First-principles data

Fe3Tl3Ge2O7 (space group P-1) was studied in r2SCAN meta-GGA, where its net spin moment equals 0.0 μB per atom.
intermetallic TaNi (space group Pm-3m) (with the lattice vectors of TaRu) was studied in DFT (PBEsol), where its net spin moment equals 0.0 μB per atom.
Within PBE+U, NbRuO4 (niobium ruthenium oxide) (space group Cmmm) is found to have a net spin moment of 0.2 μB per atom.
Within DFT (PBE), eta-carbide Nb3Cr3C is found to have a net spin moment of 0.0 μB per atom.
LiMnO2 (lithium manganese oxide) (space group P-1) was studied in SCAN, where its net spin moment equals 0.0 μB per atom.
Within r2SCAN meta-GGA, Sr2CoAl3O8 (strontium cobalt aluminum oxide) (space group P2_1) is found to have a net spin moment of 0.3 μB per atom.
Within DFT (PBE), a two-dimensional (2D) nanosheet of NiO (nickel oxide) (ΔL/L_0 = +1.6% along the in-plane direction orthogonal to a shortest lattice vector, other dimensions clamped) is found to have a net spin moment of 0.6 μB per atom.
Within DFT (PBE), FeNiB2 (iron nickel boride) (space group Amm2) (under biaxial strain of +2.4% in the (001) plane, other dimensions fixed) is found to have a net spin moment of 0.3 μB per atom.
Within DFT (PBE), WTiV2O8 (tungsten titanium vanadium oxide) (space group P2/m) (external pressure of 2 GPa) is found to have a net spin moment of 0.3 μB per atom.
Y3NiAlS7 (yttrium nickel aluminum sulfide) (space group P6_3) (-1% equibiaxial strain in (0001)) was studied in DFT (PBE) (remark: not the ground state; doubtful), where its net spin moment equals 0.0 μB per atom.
CoTa2O6 (space group C2/m) (-1.6% biaxial strain in the (001) plane) was studied in DFT (PBEsol), where its net spin moment equals 0.3 μB per atom.
intermetallic Pd3Fe (space group Pm-3m) (with the lattice vectors of Ni3Fe) was studied in DFT (PBE), where its net spin moment equals 1.0 μB per atom. Experimentally, unstrained Pd3Fe (Cu3Au type, Pm-3m) has a saturation moment per atom of 1 μB (approximate value).
BaEu3O4 (space group Pm-3m) was studied in r2SCAN meta-GGA, where its net spin moment equals 2.6 μB per atom.
Within DFT (PBE), BaSrRu2O6 (barium strontium ruthenium oxide) (space group P4/mmm) (-4.5% equibiaxial strain in (001)) (remark: doubtful) is found to have a net spin moment of 0.2 μB per atom.
Within DFT (PBE), Fe2PtCo (space group Pmmm) is found to have a net spin moment of 1.9 μB per atom.
intermetallic ZrTa2Fe (space group P4/mmm) was studied in DFT (PBE), where its net spin moment equals 0.2 μB per atom.
Within r2SCAN+rVV10, MoReSe4 (space group P-6m2) is found to have a net spin moment of 0.2 μB per atom.
Within revPBE, BaFe2ZrO6 (barium iron zirconium oxide) (space group P4/mmm) is found to have a net spin moment of 0.5 μB per atom.
intermetallic PtNi6 (space group C2/m) (AFM, alternating (010) planes) was studied in DFT (PBEsol), where its net spin moment equals 0.0 μB per atom.
Within PBE+U, CoNiO3 (cobalt nickel oxide) (space group R-3) (-4.5% equibiaxial strain in (0001)) is found to have a net spin moment of 0.6 μB per atom.
intermetallic MnFePt6 (space group P4/mmm) was studied in r2SCAN meta-GGA, where its net spin moment equals 1.2 μB per atom.
Within DFT (PBE), NaLuVO4 (sodium lutetium vanadium oxide) (space group I4mm) is found to have a net spin moment of 0.1 μB per atom.
Within DFT (PBEsol), L10 PtMn is found to have a net spin moment of 0.0 μB per atom.
Within PBE+U, Sr5CoSn3O12 (strontium cobalt tin oxide) (space group Cm) is found to have a net spin moment of 0.1 μB per atom.